First-principles data

BaLaAuSe3 (space group Cmcm) / r²SCAN+rVV10 / modulus of rigidity: 21.8 GPa / E-modulus: 56.9 GPa / Poisson's ratio: 0.30 / mass per unit volume: 6.97 g/cm³ / bulk modulus −V(∂P/∂V): 48.1 GPa / universal anisotropy factor AU: 1.6
Li3CrU2S6 (space group P-1, no. 2) / r2SCAN meta-GGA / Cr–S nearest-neighbor distance: 2.51 Å / Li–S nearest-neighbor distance: 2.57 Å / U–S nearest-neighbor distance: 2.71 Å
Ca3AlP3 (space group P-1, no. 2) / r²SCAN+rVV10 / electron effective mass mn* (density of states): 2.0 mₑ / conduction band effective density of states Nc at 300 K: 7.3e+19 cm^-3 / energy separation to the next conduction band: 0.17 eV / hole effective mass: 0.83 mₑ / effective hole mass for density of states calculations: 1.4 mₑ / effective density of states in the valence band at 300 K: 4.3e+19 cm^-3
Ca4SiP4 (space group P42/nmc, no. 137) / r2SCAN meta-GGA / ΔE(VB1–VB2): 0.00 eV